Simulation summary

1. substitutional N at the O site in amorphous Ga2O3, charge -1, as a nitride ion, with N bonded to Ga at 1.82 Å, Ga at 1.83 Å, Ga at 1.89 Å: r²SCAN (remark: a learned potential made the glass) highest harmonic LVM wavenumber of the defect in a rigid host 883 1/cm, q_Bader of that N -1.63 e
2. a regular Hf-O bond near the interface of amorphous HfO2 on amorphous Al2O3, 1.3 Å into the amorphous HfO2 from interface 1, total charge 0, reaction: Hf-O + H2 → Hf-H + H-O: HISS (remark: one path at one site in one model; the bonds that change differ from those named; not checked against measurements) Ea (forward) 0.15 eV, Ea,rev 0.97 eV, ΔE = E_final − E_initial -0.82 eV
3. tetragonal moly disilicide (space group I4/mmm), freestanding 1.13 nm (110) film, 5 layers of atoms, upper face decorated with ordered oxygen adatoms (5.6 nm⁻²), J ∥ [1-10], T = 300 K: RPBE on rescaled r²SCAN geometries (remark: not checked against measurements) ballistic electrical conductance per unit width with a rigid -0.2 eV shift of the Fermi level 3.33 G₀/nm, ballistic electrical conductance per unit width with a rigid -0.1 eV shift of the Fermi level 2.72 G₀/nm, ballistic electrical conductance per unit width with a rigid +0.1 eV shift of the Fermi level 5.75 G₀/nm, ballistic electrical conductance per unit width with a rigid +0.2 eV shift of the Fermi level 5.69 G₀/nm
4. ZrO2:(Sc,V) in the polar Pca2₁ phase, on 9.38% and 9.38% of cation sites respectively, zero stress, one Zr26Sc3V3O64 special quasirandom structure (SQS): r²SCAN (remark: not checked against measurements) lattice constant a 5.313 angstrom, b 5.036 angstrom, lattice constant c 5.084 angstrom
5. cyclic CH(CH2CH3)CH2CH2CH2CH2CH2 adsorbed on the Mo(111) surface: detailed balance with unit sticking on rev-vdW-DF2 (remark: this method missed its lab check on binding energies) lg(k_des/s⁻¹) at T = 200 °C 8.8, lg(k_des/s⁻¹) at T = 300 °C 10.1, lg(k_des/s⁻¹) at T = 400 °C 11.0
6. clean Co(0001) surface, C atom (in C2H5S; bonded to 2 H, C and S) of reacted EtSH (split into C2H5S (on Co) and H (on Co)), areal coverage of 1.19 per square nanometer: r²SCAN+rVV10 (remark: other products may be lower) r(C-H) 1.09 angstrom, bonded C–C distance 1.51 angstrom, r(C-S) 1.85 angstrom, height along the surface normal, measured from the adsorbate-free slab's topmost heavy atom 3.4 angstrom
7. cubic Sc2O3 (space group Ia-3), N on O's site next to interstitial H, charge 0, C1 symmetry: RPBE at r²SCAN's lattice d(H–N) at the defect 1.034 angstrom, H···O distance from the defect H atom to the nearest acceptor it points toward 1.905 angstrom
8. monoclinic indium gallium zinc oxide (space group P2/m), pair made of a vacant O site and an Al atom occupying a Ga lattice site (Va_O–Al_Ga), cations ordered, O site, first shell of 2 Ga + 2 Zn with mean distance 1.99 Å, m_tot = 1 μB at q = +1 and 0 μB at q = 0, metastable (not lowest-energy) state at q = +1: r²SCAN (remark: one charge is never the lowest (negative U); the pair isn't bound at some charges; such energies were too low in their lab check) Franck-Condon photoionization energy for electron release from charge 0 1.69 eV, vertical transition energy for radiative hole capture, initial charge state 0 0.10 eV
9. amorphous In-Ga-Zn-O (In:Ga:Zn = 1:1:2), O atom (bonded to 2 In and 2 Zn; 3.12 Å from the defect) at an O vacancy (charge +2; the missing O was bonded to 2 In and 2 Zn; nearest metals Zn at 2.0 Å, In at 2.4 Å, In at 2.4 Å, Zn at 3.0 Å and Ga at 3.4 Å): r²SCAN (remark: such values missed their lab check; a learned potential made the glass; includes a lasting rearrangement of the glass) nuclear quadrupole coupling constant C_Q of ¹⁷O -2.91 MHz, asymmetry parameter of the nuclear quadrupole interaction 0.07
10. a-Si3N4 with 4.3 NH2/nm² and 4.3 NH/nm², reaction N-H* + Si2Cl6 → N-Si(SiCl3)Cl2* + HCl, 1.16 nm² supercell: r²SCAN+rVV10 (remark: not checked against measurements; its edge-sharing tetrahedra may be unusually reactive; one patch of a glass that a learned potential made; the adsorbed by-product has given its proton to another atom; the slab has a lower form) energy change of reaction from isolated reactants to adsorbed products -1.23 eV, E_des of the gaseous product 0.90 eV
11. fluorite-type NbH2 (space group Fm-3m), r2SCAN structure: r²SCAN + Boltzmann transport with a constant mean free path (remark: not checked against measurements) three-axis average of the transverse orbital MR at a field-mean free path product of 100 T nm 0.41 %, three-axis average of the transverse orbital MR at a field-mean free path product of 1000 T nm 14 %, longitudinal orbital magnetoresistance Δρ/ρ at Bℓ = 100 T nm, averaged over three axes 0.099 %, longitudinal orbital magnetoresistance Δρ/ρ at Bℓ = 1000 T nm, averaged over three axes 3.5 %
12. gas-phase reaction CH3CH(CH3)NCH2 → CH3CHCH3 + CH2N: rev-vdW-DF2//PBE0-D3(BJ) (remark: not checked against measurements) enthalpy of reaction at 298 K 299.3 kJ mol⁻¹